First-principles data

H-passivated Si(110), reaction GeCl2(g) + H* → GeHCl2* (insertion in a surface bond) at a surface Si atom, 1.25 nm² surface cell by r2SCAN+rVV10 -> ZPE(TS) − ZPE(adsorbed state) -0.04 eV, ZPE(TS) − ZPE(separated reactants) -0.03 eV, zero-point energy correction to the adsorption energy before reaction 0.01 eV, zero-point vibrational contribution to the energy of reaction, with the separated reactants as the zero of energy and the product as the final state 0.05 eV